Nb2SiC [P63/mmc, hexagonal]
functional: PET-OMAD-S (machine-learned potential)
formation energy: -0.6 eV per atom